Calculated properties

## orthorhombic caesium zirconate (Cs2ZrO3) (Cmcm, no. 63), Sc_Zr, substituted fraction x = 1/6
r²SCAN+D3(BJ) results
net magnetic moment of the simulation cell (spin only): 1 μB
max. atomic spin moment ms: 0.680 μB

## rhombohedral Y5Sc3As8 (R-3m, no. 166), V_As× (next to 3 Sc and 3 Y), 32-atom supercell
r2SCAN results
remark: doubtful
net magnetic moment of the simulation cell (spin only): 0.001 μB
max. atomic spin moment ms: 0.000 μB

## fergusonite lutetium tantalate (C2/c, no. 15), Te_Lu, substituted fraction x = 1/4
r2SCAN results
net magnetic moment of the simulation cell (spin only): 1 μB
max. atomic spin moment ms: 0.215 μB

## Cd6HgS4Se3 (R3m), neutral Hg-on-S antisite (site 1 of 4), 42-atom cell
HSE06 results
remark: doubtful
net magnetic moment of the simulation cell (spin only): 0.000 μB

## monoclinic SrZrGe2O7 (C2, no. 5), Al_Ge, substituted fraction x = 1/6
PBEsol results
net magnetic moment of the simulation cell (spin only): 1 μB
max. atomic spin moment ms: 0.303 μB

## monoclinic AlB2N3 (Pm, no. 6), N_i×, 48-atom supercell
TASK results
net magnetic moment of the simulation cell (spin only): 1 μB
max. atomic spin moment ms: 0.531 μB

## Sn3Ge11Si2 (P3m1), neutral Sn vacancy (site 2 of 3), 48-atom cell
r2SCAN results
remark: doubtful: the moment doesn't fit the electron count, so bands are partly filled on this k-mesh
net magnetic moment of the simulation cell (spin only): 0.889 μB
max. atomic spin moment ms: 0.195 μB

## cubic LiZrCoGe (F-43m, no. 216), V_Co×, 32-atom supercell
PBEsol results
net magnetic moment of the simulation cell (spin only): 0.999 μB
max. atomic spin moment ms: 0.130 μB

## tetragonal MgCd6ZnSe8 (I-4m2, no. 119), As_Se (next to 3 Cd and 1 Mg), substituted fraction x = 1/16
r2SCAN results
remark: doubtful
net magnetic moment of the simulation cell (spin only): 1 μB
max. atomic spin moment ms: 0.350 μB

## NaCl-type barium monoxide, P_O, substituted fraction x = 1/16
r²SCAN+D3(BJ) results
net magnetic moment of the simulation cell (spin only): 1 μB
max. atomic spin moment ms: 0.578 μB

## cubic NaLaOsH6 (F-43m, no. 216), Ca_Na, substituted fraction x = 1/8
MS-PBEl results
remark: doubtful: the moment doesn't fit the electron count, so bands are partly filled on this k-mesh
net magnetic moment of the simulation cell (spin only): 0.778 μB
max. atomic spin moment ms: 0.044 μB

## trigonal In3Ga3As2Sb4 (P3m1, no. 156), As_Ga× (site 1 of 3), 36-atom supercell
PBE0 results
remark: doubtful
net magnetic moment of the simulation cell (spin only): 0.500 μB
max. atomic spin moment ms: 0.101 μB

## monoclinic ordered Cd0.5Zn0.5Se (C2, no. 5), V_Zn× (site 1 of 3), 36-atom supercell
AM05 results
remark: doubtful: the moment doesn't fit the electron count, so bands are partly filled on this k-mesh
net magnetic moment of the simulation cell (spin only): 0.924 μB
max. atomic spin moment ms: 0.204 μB

## rhombohedral Sr4NiO6 (R-3c, no. 167), V_Ni×, 44-atom supercell
PBEsol results
net magnetic moment of the simulation cell (spin only): 4 μB
max. atomic spin moment ms: 0.309 μB

## tetragonal SrMg2H6 (P4/mmm, no. 123), V_H× (site 3 of 3), 72-atom supercell
PBEsol results
net magnetic moment of the simulation cell (spin only): 1 μB
max. atomic spin moment ms: 0.026 μB

## orthorhombic Ag3PSe4 (Pmn2_1, no. 31), Cr_P, substituted fraction x = 1/4
r2SCAN results
net magnetic moment of the simulation cell (spin only): 1.001 μB
max. atomic spin moment ms: 2.022 μB